First-principles data

When a film of crystalline Ti3ZrC4 on a-ZrO2 is calculated with DFT-r2SCAN (remark: a learned potential made the glass; this method failed its lab check), the effective work function is 4.554 eV.